According to WC, In1 Mo1 Se3 W2 in P21/m, no. 11 has a calculated band-gap energy of 0.0 eV.
At the r2SCAN+D3(BJ) level, Bi1 Sb2 Te3 in P-3m1, no. 164 shows a calculated band-gap energy of 0.0 eV.
At the HSE06+D3 level, C12H10Cl2HgN2O4 in P-1, no. 2 (at 0.5 GPa) shows a calculated band-gap energy of 3.4 eV.
At the SCAN+rVV10 level, Ba1 K1 P1 in F-43m, no. 216 shows a calculated band-gap energy of 1.4 eV.
At the GW (G0W0 from r2SCAN) level, C9H11NO3 in P1, no. 1 (at 1 GPa) shows a calculated band-gap energy of 5.8 eV.
According to DFT-HSE06, Co2Pt in Cmcm (-1.2% uniaxial strain along [100]) has a calculated band-gap energy of 0.0 eV.
According to DFT-HSE06, As1 Ba4 Mg4 O2 P3 in Amm2, no. 38 (-1.5% biaxial strain in the (010) plane) has a calculated band-gap energy of 0.9 eV.
According to DFT-HSE06, B2 Ni4 Pd1 Pt1 in Amm2, no. 38 (+1.6% biaxial strain in the (001) plane, other dimensions held) (remark: doubtful: it relaxed to a cell whose proportions differ from the given one's by over 8%) has a calculated band-gap energy of 0.0 eV.
At the DFT-HSE06 level, Bi2 Ge1 Zr6 in P-6, no. 174 shows a calculated band-gap energy of 0.0 eV.
According to AM05, VW3 in Immm (-1.6% biaxial strain in the (010) plane) has a calculated band-gap energy of 0.0 eV.
According to BLYP, Pb5Mg2Se2Te5 in R3m (+1.5% biaxial strain in the (0001) plane, other dimensions held) has a calculated band-gap energy of 0.7 eV.
According to HSE12, Bi1 Cd2 Cs2 Sb1 in P4mm, no. 99 has a calculated band-gap energy of 0.0 eV.